With r2SCAN, we obtain for Fe₄C [I4/mmm] a largest atomic magnetic moment of 2.66 μ_B, a μ_0M_s of 2.29 T, an absolute spin polarisation at the Fermi level of 21 % and a lowest energy among non-FM spin configurations, referenced to FM of 169 meV per magnetic atom. With r2SCAN+U, we obtain for NiHf₂O₅ [P1̄] a largest atomic magnetic moment of 1.68 μ_B, a μ_0M_s of 0.00 T and a lowest energy among non-FM spin configurations, referenced to FM of -51 meV per magnetic atom. With r2SCAN, we obtain for U₄Co₃Ni [Pmm2] (remark: the magnetic order is undecided) a largest atomic magnetic moment of 0.41 μ_B, a μ_0M_s of 0.00 T, an absolute spin polarisation at the Fermi level of 0.00 % and a lowest energy among non-FM spin configurations, referenced to FM of -1 meV per magnetic atom. With r2SCAN, we obtain for Cu₂TiO₅ [Cmcm] a largest atomic magnetic moment of 0.90 μ_B, a μ_0M_s of 0.00 T and a lowest energy among non-FM spin configurations, referenced to FM of -101 meV per magnetic atom. With r2SCAN, we obtain for V₁₁As₁₂ [R3̄] a largest atomic magnetic moment of 1.53 μ_B, a μ_0M_s of 0.21 T, an absolute spin polarisation at the Fermi level of 38 % and a lowest energy among non-FM spin configurations, referenced to FM of -26 meV per magnetic atom. With r2SCAN+rVV10, we obtain for YMnTe3 [P4/nmm] a largest atomic magnetic moment of 4.17 μ_B, a μ_0M_s of 0.00 T, an absolute spin polarisation at the Fermi level of 0.00 % and a lowest energy among non-FM spin configurations, referenced to FM of -351 meV per magnetic atom. Calculations on NaFeGa₄O₈ [Cm] with r2SCAN+U (remark: the magnetic order is undecided) yield a largest atomic magnetic moment of 3.98 μ_B, a μ_0M_s of 0.08 T and a lowest energy among non-FM spin configurations, referenced to FM of -165 meV per magnetic atom. Calculations on Nb₃MnP₄ [P6̄m2] with r2SCAN+rVV10 yield a largest atomic magnetic moment of 3.24 μ_B, a μ_0M_s of 0.00 T, an absolute spin polarisation at the Fermi level of 0.00 % and a lowest energy among non-FM spin configurations, referenced to FM of -151.9 meV per magnetic atom. With r2SCAN+rVV10, we obtain for VBSeS3 [C2/m] (remark: the magnetic order is undecided) a largest atomic magnetic moment of 1.24 μ_B, a μ_0M_s of 0.14 T, an absolute spin polarisation at the Fermi level of 78 % and a lowest energy among non-FM spin configurations, referenced to FM of 0.0 meV per magnetic atom. With r2SCAN, we obtain for KNiO2 [I-42d] a largest atomic magnetic moment of 1.66 μ_B, a μ_0M_s of 0.00 T and a lowest energy among non-FM spin configurations, referenced to FM of -186.7 meV per magnetic atom. With r2SCAN, we obtain for PtO(OH)₂ [P2₁2₁2₁] (remark: the magnetic order is undecided) a largest atomic magnetic moment of 0.16 μ_B and a μ_0M_s of 0.09 T. Calculations on iron(III) antimonate (FeSbO₄) [P4̄2₁m] with r2SCAN+U yield a largest atomic magnetic moment of 4.01 μ_B, a μ_0M_s of 0.00 T and a lowest energy among non-FM spin configurations, referenced to FM of -87 meV per magnetic atom. With r2SCAN, we obtain for Fe₂PdSn [F4̄3m] a largest atomic magnetic moment of 3.10 μ_B, a μ_0M_s of 1.09 T, an absolute spin polarisation at the Fermi level of 17 % and a lowest energy among non-FM spin configurations, referenced to FM of 54 meV per magnetic atom. With r2SCAN+rVV10, we obtain for Co₂FeRuS₅ [I4̄] a largest atomic magnetic moment of 3.15 μ_B, a μ_0M_s of 0.00 T, an absolute spin polarisation at the Fermi level of 69 % and a lowest energy among non-FM spin configurations, referenced to FM of -95 meV per magnetic atom. Calculations on Fe₂AgGe [P3̄] with r2SCAN yield a largest atomic magnetic moment of 2.96 μ_B and an absolute spin polarisation at the Fermi level of 8 %. Calculations on CaMo₄Au₂ [I4/mmm] with r2SCAN yield a largest atomic magnetic moment of 0.96 μ_B, a μ_0M_s of 0.00 T, an absolute spin polarisation at the Fermi level of 0.00 % and a lowest energy among non-FM spin configurations, referenced to FM of -41 meV per magnetic atom. With r2SCAN+rVV10, we obtain for Zr₂Fe₃Os [P6₃/mmc] (remark: the magnetic order is undecided) a largest atomic magnetic moment of 2.56 μ_B, a μ_0M_s of 0.78 T, an absolute spin polarisation at the Fermi level of 26 % and a lowest energy among non-FM spin configurations, referenced to FM of 1 meV per magnetic atom. With r2SCAN+U, we obtain for LiCoBr₂F [P1̄] a largest atomic magnetic moment of 2.58 μ_B, a μ_0M_s of 0.00 T and a lowest energy among non-FM spin configurations, referenced to FM of -3 meV per magnetic atom. With r2SCAN+U, we obtain for CoFe₂In₃AlO₁₀ [R3m] (remark: the magnetic order is undecided) a largest atomic magnetic moment of 3.82 μ_B and a μ_0M_s of 0.00 T. With r2SCAN, we obtain for Fe₇CoRh₆ [R3̄] a largest atomic magnetic moment of 3.35 μ_B, a μ_0M_s of 1.93 T, an absolute spin polarisation at the Fermi level of 70 % and a lowest energy among non-FM spin configurations, referenced to FM of 59 meV per magnetic atom. With r2SCAN, we obtain for Mn₂BiSb [P4mm] (remark: the magnetic order is undecided) a largest atomic magnetic moment of 4.18 μ_B, a μ_0M_s of 0.00 T, an absolute spin polarisation at the Fermi level of 0.00 % and a lowest energy among non-FM spin configurations, referenced to FM of 0.0 meV per magnetic atom. Calculations on Fe2In3GaO9 [Cmcm] with r2SCAN+U+rVV10 yield a largest atomic magnetic moment of 3.86 μ_B, a μ_0M_s of 0.00 T and a lowest energy among non-FM spin configurations, referenced to FM of -145 meV per magnetic atom. With PBEsol, we obtain for Sc₃Nb₄FeC₈ [R3̄m] a largest atomic magnetic moment of 1.38 μ_B, a μ_0M_s of 0.00 T, an absolute spin polarisation at the Fermi level of 0.00 % and a lowest energy among non-FM spin configurations, referenced to FM of -19 meV per magnetic atom. Calculations on CoRh₃O₆ [R3̄m] with r2SCAN+U yield a largest atomic magnetic moment of 2.48 μ_B, a μ_0M_s of 0.00 T, an absolute spin polarisation at the Fermi level of 0.00 % and a lowest energy among non-FM spin configurations, referenced to FM of -7 meV per magnetic atom. Calculations on CuMn3O4 [C2/m] with r2SCAN+U yield a largest atomic magnetic moment of 3.91 μ_B, a μ_0M_s of 0.00 T and a lowest energy among non-FM spin configurations, referenced to FM of -94 meV per magnetic atom. Calculations on K2RhO3 [Immm] with r2SCAN yield a largest atomic magnetic moment of 0.82 μ_B, a μ_0M_s of 0.00 T, an absolute spin polarisation at the Fermi level of 0.00 % and a lowest energy among non-FM spin configurations, referenced to FM of -4 meV per magnetic atom. Calculations on Cu2Ni2O5 [Pnnm] with r2SCAN+U yield a largest atomic magnetic moment of 1.80 μ_B and a μ_0M_s of 1.03 T. With r2SCAN, we obtain for BaNb2Ni [P4bm] (remark: the magnetic order is undecided) a largest atomic magnetic moment of 0.12 μ_B, a μ_0M_s of 0.00 T and an absolute spin polarisation at the Fermi level of 3 %. Calculations on Ta₂MoO₇ [P1] with r2SCAN+U+rVV10 yield a largest atomic magnetic moment of 1.72 μ_B, a μ_0M_s of 0.00 T and a lowest energy among non-FM spin configurations, referenced to FM of -4 meV per magnetic atom. Calculations on MnZrGeN₃ [Pc] with r2SCAN yield a largest atomic magnetic moment of 3.86 μ_B, a μ_0M_s of 0.00 T, an absolute spin polarisation at the Fermi level of 0.00 % and a lowest energy among non-FM spin configurations, referenced to FM of -181 meV per magnetic atom. With r2SCAN+U, we obtain for ferroferric oxide (Fe₃O₄) [Pm] a largest atomic magnetic moment of 3.93 μ_B, a μ_0M_s of 0.69 T and a lowest energy among non-FM spin configurations, referenced to FM of -174 meV per magnetic atom. In the lab, Fe3O4 (Fd-3m) shows an ordered moment of 3.6 μB (single crystal, for Fe, 298 K, B (octahedral) site, possibly 1.2% Ti, room temperature uncertain). In the lab, Fe3O4 (inverse spinel, Fd-3m) shows a saturation magnetisation of 0.603 T (saturation). With r2SCAN+rVV10, we obtain for CoPt₂IrTe₆ [P1̄] (remark: the magnetic order is undecided) a largest atomic magnetic moment of 1.34 μ_B, a μ_0M_s of 0.07 T, an absolute spin polarisation at the Fermi level of 21 % and a lowest energy among non-FM spin configurations, referenced to FM of 2 meV per magnetic atom.